1. C8H20N2NiO6 (P21/c): r2SCAN+rVV10 minimum H–O interatomic distance 1.01 Å, minimum N–H interatomic distance 1.02 Å, minimum H–C interatomic distance 1.09 Å, minimum C–O interatomic distance 1.26 Å, minimum N–Ni interatomic distance 2.06 Å
2. monoclinic intermetallic Ca₂Pt₂In₃Sn (Cm, no. 8): DFT-r2SCAN minimum Pt–Sn interatomic distance 2.75 Å, minimum Pt–In interatomic distance 2.77 Å, minimum Ca–Pt interatomic distance 3.00 Å